Calculated properties

compound & space group & system & method & remark & ρ$_{res}$ [μΩ-cm] & ratio of residual resistivity ρ$_0$ to defect content [μΩ cm per % of sites] \\
\hline
NiSi & Pnma, No. 62 & silicon atoms randomly occupying nickel lattice sites, concentration 6% on the nickel sublattice, 3.1 per 100 sites overall, frozen ions, orientationally averaged & PBEsol + Kubo-Greenwood & not checked against measurements; a cell changed shape, which a film might not allow & 43.0 & 14 \\
Ta$_2$N & P$\bar{3}$m1, No. 164 & molybdenum atoms randomly occupying tantalum lattice sites, concentration 18% on the tantalum sublattice, 12.1 per 100 sites overall, frozen ions, orientationally averaged & LDA + Kubo-Greenwood on PBEsol geometries & not checked against measurements; a cell changed shape, which a film might not allow & 41.8 & 3.4 \\
TiSi$_2$ & Fddd, No. 70 & silicon atoms randomly occupying titanium lattice sites, concentration 9% on the titanium sublattice, 2.9 per 100 sites overall, frozen ions, orientationally averaged & r2SCAN + Kubo-Greenwood on PBEsol geometries & not checked against measurements & 55.2 & 19 \\
AlNi & Pm$\bar{3}$m, No. 221 & randomly located nickel vacancy defects (V_Ni), concentration 6% on the nickel sublattice, 2.8 per 100 sites overall, frozen ions, orientationally averaged & PBEsol + Kubo-Greenwood & not checked against measurements & 10.1 & 3.6 \\
WSi$_2$ & I4/mmm, No. 139 & H atoms randomly occupying interstitial sites, N$_{defects}$/N$_{sites}$ = 3.2/100, static ions, directional average & PBEsol + Kubo-Greenwood & not checked against measurements; over 15% unsure, as the sampled cells differ; the extrapolation to zero broadening is over 20% unsure; the cells have too few levels near the Fermi level for a sure extrapolation; may be somewhat high, as the method gives the perfect crystal a resistivity too; the host has few or slow carriers, so it may be off severalfold & 5.2 & 1.6 \\
ZrN & Fm-3m & randomly placed Al atoms on Zr sites, 5.8 per 100 lattice sites, or 12% of the Zr sites, atoms at rest, averaged over directions & PBEsol + Kubo-Greenwood & not checked against measurements & 26.7 & 4.6 \\
TaC & Fm$\bar{3}$m, No. 225 & boron atoms randomly occupying carbon lattice sites, concentration 6% on the carbon sublattice, 2.9 per 100 sites overall, frozen ions, orientationally averaged & LDA + Kubo-Greenwood on PBEsol geometries & not checked against measurements; the extrapolation to zero broadening is over 20% unsure & 2.1 & 0.73 \\
Mo & Im$\bar{3}$m, No. 229 & N atoms randomly occupying interstitial sites, N$_{defects}$/N$_{sites}$ = 3.0/100, static ions, directional average & r2SCAN + Kubo-Greenwood on PBEsol geometries & not checked against measurements & 20.1 & 6.7 \\